Simulation summary

Task: estimate the r2SCAN+rVV10 result for Hg<sub>3</sub>(BH<sub>4</sub>)<sub>2</sub>Te<sub>2</sub> in I2<sub>1</sub>2<sub>1</sub>2<sub>1</sub> (treated as non-magnetic).
Answer: ΔE<sub>f</sub> 0.01 eV per atom

Q: What does r2SCAN+U+rVV10 give for Sn<sub>3</sub>VO<sub>5</sub> in P2<sub>1</sub>/c?
A: The volume is 14.4 Å³ per atom.